Computed values

Calculations on Ru at an interstitial site (Ru_i) in alpha-Al2O3 (R-3c) (charge +1, spin 1/2, about Ci symmetry, nucleus: Al with 6 O at 1.81 to 2.13 Å and 1 Ru at 2.24 Å, 2.24 Å from the atom with the most spin, mean of 2 alike) with DD-PBE0 on HSE06 geometries (remark: the isotropic part lacks core polarization) yield an isotropic ²⁷Al hyperfine coupling a of -15.1 MHz and an axial ²⁷Al hyperfine coupling b (A∥ = a + 2b) of 0.98 MHz. With r2SCAN on HSE06 geometries, we obtain for the vacancy-Si pair (Va_Al–Si_Al) in w-AlN (charge -1, spin 1/2, about C1 symmetry, nucleus: Al with 4 N at 1.87 to 1.90 Å, 1.87 Å from the atom with the most spin, the higher in isotropic coupling's size of 2 such) (remark: the isotropic part lacks core polarization) an isotropic ²⁷Al hyperfine coupling a of -28.8 MHz and an axial ²⁷Al hyperfine coupling b (A∥ = a + 2b) of 0.77 MHz.